Simulation summary

DFT (PBE) predicts that Si6C5Ge (No. 8) (under 8 GPa pressure) has a d_max from Ge to its first coordination shell of 2.235 angstrom and a volume change of -4.274 %.